Simulation summary

pristine TiN (100) facet, Si atom (bonded to 3 O and C, and to N of the surface) of intact adsorbed Si(nPr)(OMe)3, coverage 0.56 × 10¹⁴ cm⁻² / r²SCAN ΔSCF on r²SCAN+rVV10 geometries (remark: not checked against measurements) / initial-state part of the Si 2p3/2 shift (relative to Si bonded to 3 O and C in gaseous Si(nPr)(OMe)3, after adding the adsorbate-free surface's work function): 0.67 eV
unterminated 4H-SiC(11-20) surface, Si atom (in Cl3Si; bonded to 3 Cl, and to C of the surface) of reacted SiCl4 (split into Cl3Si (on C and Si) and Cl (on Si)), coverage 0.93 × 10¹⁴ cm⁻² / r²SCAN ΔSCF on r²SCAN+rVV10 geometries (remark: its lab check passed, but had no case like this; other products may be lower) / initial-state component of the Si 2p3/2 binding energy shift with respect to the substrate line: 2.73 eV